DFT results

Compound, Symmetry, Functional, Computed lowest direct bandgap [eV]
Y2PF3, Cmmm, rVV10, 0.808